DFT results

Compound, Symmetry, System, Functional, Remark, Result
1T-palladium ditelluride, -, -, rev-vdW-DF2, -, "near-Fermi-level density of states (DOS, window half-width ≈ 0.4 eV) 0.479 states/eV per atom"
C3 Mo2 Nb1 W3, "P3m1, No. 156", "neutral tungsten vacancy defect (Vac_W) (site 3 of 3), 36 atoms per supercell", rev-vdW-DF2, -, "near-Fermi-level density of states (DOS, window half-width ≈ 0.4 eV) 0.439 states/eV per atom"
Al2 C1 Ga1, "P6_3/mmc, No. 194", "tin-on-aluminum substitution (Sn_Al), 1 out of 36", PBEsol, -, "near-Fermi-level density of states (DOS, window half-width ≈ 0.4 eV) 0.229 states/eV per atom"
Co4 Fe1 Zr1, "F-43m, No. 216", "neutral iron-on-cobalt antisite defect (Fe_Co), 24 atoms per supercell", LDA, -, "near-Fermi-level density of states (DOS, window half-width ≈ 0.4 eV) 1.307 states/eV per atom; spin polarization near the Fermi level -56.52 %; total spin magnetic moment of the cell 29.5 Bohr magnetons; largest on-site spin moment 2.808 Bohr magnetons"
SrPtAl6, P4/mmm, -, LDA, doubtful, "near-Fermi-level density of states (DOS, window half-width ≈ 0.4 eV) 0.275 states/eV per atom"
Sc12GaAl3, P4/mmm, "Mn substituting for Sc (site 3 of 5), 1 in 24", r2SCAN, -, "near-Fermi-level density of states (DOS, window half-width ≈ 0.4 eV) 0.894 states/eV per atom; spin polarization near the Fermi level 47.28 %; total spin magnetic moment of the cell 8.388 Bohr magnetons; largest on-site spin moment 4.108 Bohr magnetons"
Ru1 Si11 Ti6, "P1, No. 1", distant dopant pair, WC, -, "near-Fermi-level density of states (DOS, window half-width ≈ 0.4 eV) 0.503 states/eV per atom"
Ni3 Pt1 Si2, "P4mm, No. 99", -, v2-sregTM, -, "near-Fermi-level density of states (DOS, window half-width ≈ 0.4 eV) 0.241 states/eV per atom"
shandite-type Co3Sn2S2, -, "neutral sulfur vacancy defect (Vac_S), 28 atoms per supercell", MS2, -, "near-Fermi-level density of states (DOS, window half-width ≈ 0.4 eV) 0.357 states/eV per atom; spin polarization near the Fermi level 21.31 %; total spin magnetic moment of the cell 7.661 Bohr magnetons; largest on-site spin moment 1.424 Bohr magnetons"
Co2 Cu1 Nb1, "Fm-3m, No. 225", "silver-on-copper substitution (Ag_Cu), 1 out of 8", PBEsol, -, "near-Fermi-level density of states (DOS, window half-width ≈ 0.4 eV) 0.617 states/eV per atom"
Sn3Si5Ge8, R3m, "As substituting for Ge (site 5 of 8), 1 in 24", LDA, -, "near-Fermi-level density of states (DOS, window half-width ≈ 0.4 eV) 0.151 states/eV per atom"
Ta5MoN6, P-6, "P substituting for N, 16.7% P", r2SCAN+SOC, -, "near-Fermi-level density of states (DOS, window half-width ≈ 0.4 eV) 0.293 states/eV per atom"
Cu4 Nb5 Si4, "I4/m, No. 87", "gold-on-copper substitution (Au_Cu), with 12.5% gold", PBEsol, -, "near-Fermi-level density of states (DOS, window half-width ≈ 0.4 eV) 0.352 states/eV per atom"
SnGe5, P-3m1, -, HSE06, doubtful, "near-Fermi-level density of states (DOS, window half-width ≈ 0.4 eV) 0.081 states/eV per atom"
C1 Si5, "P-4m2, No. 115", "germanium-on-carbon substitution (Ge_C), 1 out of 8", LDA, -, "near-Fermi-level density of states (DOS, window half-width ≈ 0.4 eV) 0.057 states/eV per atom"
HfGaAl2, I4/mmm, "Cd substituting for Al, 1 in 18", r2SCAN, -, "near-Fermi-level density of states (DOS, window half-width ≈ 0.4 eV) 0.307 states/eV per atom"
BaMoO3, R-3m, "neutral O vacancy (site 2 of 2), 30-atom cell", PBEsol, -, "near-Fermi-level density of states (DOS, window half-width ≈ 0.4 eV) 0.352 states/eV per atom; largest on-site spin moment 0.000 Bohr magnetons"
Al1 Fe1 Ge1, "P4_2/mmc, No. 131", "gallium-on-aluminum substitution (Ga_Al), with 25% gallium", r2SCAN+rVV10, -, "near-Fermi-level density of states (DOS, window half-width ≈ 0.4 eV) 0.592 states/eV per atom"
Hf1 Po1, "P6_3/mmc, No. 194", -, HSE06, -, "near-Fermi-level density of states (DOS, window half-width ≈ 0.4 eV) 0.328 states/eV per atom"
Ag3 Ba2 Pd1 Zn4, "C222, No. 21", -, HSE06, -, "near-Fermi-level density of states (DOS, window half-width ≈ 0.4 eV) 0.394 states/eV per atom"
Cu5 Ga1 Zn2, "I4/mmm, No. 139", -, r2SCAN, -, "near-Fermi-level density of states (DOS, window half-width ≈ 0.4 eV) 0.263 states/eV per atom"
MgCu6O8, Fm-3m, -, MVS, -, "near-Fermi-level density of states (DOS, window half-width ≈ 0.4 eV) 0.448 states/eV per atom"
Nb1 Ru3 Ta1 Ti1, "P4mm, No. 99", "scandium-on-tantalum substitution (Sc_Ta), 1 out of 4", r2SCAN, -, "near-Fermi-level density of states (DOS, window half-width ≈ 0.4 eV) 0.708 states/eV per atom"
L12 Ni3Fe, "Pm-3m, No. 221", "indium-on-nickel substitution (In_Ni), with 16.7% indium", r2SCAN, -, "near-Fermi-level density of states (DOS, window half-width ≈ 0.4 eV) 0.831 states/eV per atom; spin polarization near the Fermi level -63.74 %; total spin magnetic moment of the cell 9.288 Bohr magnetons; largest on-site spin moment 3.094 Bohr magnetons"
La1 Ni1 O3, "R-3c, No. 167", "strontium-on-lanthanum substitution (Sr_La), 1 out of 8", PBEsol, -, "near-Fermi-level density of states (DOS, window half-width ≈ 0.4 eV) 0.482 states/eV per atom; total spin magnetic moment of the cell 0.000 Bohr magnetons; largest on-site spin moment 0.000 Bohr magnetons"
Co3 Ni1 Ti2, "R-3m, No. 166", -, PBEsol, "doubtful: the cells may be in different spin or electronic states, so their differences needn't come from the stated change", "near-Fermi-level density of states (DOS, window half-width ≈ 0.4 eV) 1.387 states/eV per atom"
Ir3 Ni1 Si2, "P-4m2, No. 115", "arsenic-on-silicon substitution (As_Si), 1 out of 8", LDA, -, "near-Fermi-level density of states (DOS, window half-width ≈ 0.4 eV) 0.608 states/eV per atom"
Mg4Pd3Au, R-3m, "neutral Pd vacancy (site 2 of 2), 32-atom cell", GAM, -, "near-Fermi-level density of states (DOS, window half-width ≈ 0.4 eV) 0.371 states/eV per atom"
Ga1 Mo1 Ni14, "P4/mmm, No. 123", "copper-on-nickel substitution (Cu_Ni) (site 1 of 5), 1 out of 28", PBEsol, -, "near-Fermi-level density of states (DOS, window half-width ≈ 0.4 eV) 1.323 states/eV per atom; spin polarization near the Fermi level -29.86 %; total spin magnetic moment of the cell 7.404 Bohr magnetons; largest on-site spin moment 0.715 Bohr magnetons"
Sc1 Se2 Y1, "P-3m1, No. 164", "neutral scandium-on-selenium antisite defect (Sc_Se), 36 atoms per supercell", TM, -, "near-Fermi-level density of states (DOS, window half-width ≈ 0.4 eV) 0.727 states/eV per atom"
Sb1 Sc4 Te3, "Cmmm, No. 65", "neutral scandium vacancy defect (Vac_Sc) (next to 1 Sb and 5 Te), 32 atoms per supercell", HSE06, -, "near-Fermi-level density of states (DOS, window half-width ≈ 0.4 eV) 0.469 states/eV per atom"
Ni6 Si4 Zr1, "P-6m2, No. 187", -, LDA, -, "near-Fermi-level density of states (DOS, window half-width ≈ 0.4 eV) 0.509 states/eV per atom"